Crystal  System  Functional  Remark  Polar displacement of the cations relative to the anions in the film's middle (in-plane magnitude) [Å]  Polar displacement of the cations relative to the anions in the film's middle (out-of-plane magnitude) [Å]
isolated slab with 6 metal-atom layers built from bulk non-polar Pbcn Hf0.5Zr0.5O2 in the (100) orientation  orientation given for a 4.9 Å × 5.7 Å × 5.2 Å cell, alternating hafnium and zirconium planes, biaxial strain ε = -1.5%, bare surfaces  r2SCAN+rVV10  not checked against measurements; it may have no barrier to the lower form; only metastable  0.070  0.017
a free-standing (110) film of 6 cation layers cut from tetragonal (P42/nmc) ZrO2  indexed on a 3.6 × 3.6 × 5.2 Å cell, with 2 NH3 taken up on each face per 26 Å² cell  r2SCAN+rVV10  not checked against measurements; it may have no barrier to the lower form; only metastable  0.023  0.000